Within PBEsol, Sc4As3S in Cmmm is found to have an electron-phonon resistivity at 300 K of 16.4 uOhm cm.
Mg3SeS2 in Cc was studied in r2SCAN+rVV10, where its net magnetization equals 0.00 Bohr magnetons per atom.
Sc2ZrN3 in Immm was studied in r2SCAN+rVV10, where its compression modulus equals 235 GPa.
A (211) slab of Ta-Ni-Al compound Ta4NiAl in P4/mcc (spin polarization neglected) was studied in r2SCAN, where its surface energy per unit area equals 2.66 J m-2.